Computed values

crystal & case & method & distance from central Ta to ligand H [Å] & Ta–Cl distance [Å] & θ(Cl–Ta–H) [deg] & θ(H–Ta–H) [deg] \\
\hline
gaseous TaH2Cl & name: chlorodihydridotantalum & ωB97X-D3(BJ) & 1.786 & 2.277 & 123 & 114 \\